Simulation summary

At the HSE06 with independent particles level, SrP (strontium phosphide) (P-62m, No. 189) (wavelength: 589) shows an electronic dielectric constant ε_∞ (HSE06, IPA) of 6.50.